First-principles data

Ba$_{0.9}$Sr$_{0.1}$WO$_{4}$ (I4$_{1}$/a, no. 88), random solid solution by HSE06 → calculated VBM–CBM gap 6.3 eV
Lu$_{2}$O$_{6}$W (P2$_{1}$2$_{1}$2$_{1}$, no. 19), Mg-on-Lu substitution, site 4a at 0.01 0.1 0.47 by HSE06 → (+1/-1) transition level above the valence band 1.13 eV, (+1/-1) transition level below the conduction band 3.83 eV